Calculated properties

Within HSE06, a Ga vacancy near the interface of SiO2 on the polar faces of Al0.25Ga0.75N (1.2 Å into the Al0.25Ga0.75N from interface 2, the N face, (000-1), of Al0.25Ga0.75N against SiO2, at a site bonded to 4 N) (remark: one site in one model; the defect moves or rebonds away from this site; not converged with the cell's size; an unsure charge correction; this method missed its lab check; includes rebonding) is found to have a vertical transition level relative to the valence band maximum of Al₀.₂₅Ga₀.₇₅N, q = -2 → -3 of 3.53 eV, a Franck-Condon shift in the final state of the -2 → -3 charge transition of 1.25 eV, a vertical transition level relative to the valence band maximum of Al₀.₂₅Ga₀.₇₅N, q = -3 → -2 of 1.30 eV, a Franck-Condon shift in the final state of the -3 → -2 charge transition of 0.98 eV and a ΔQ (-2/-3) of 3.1 amu^½ Å.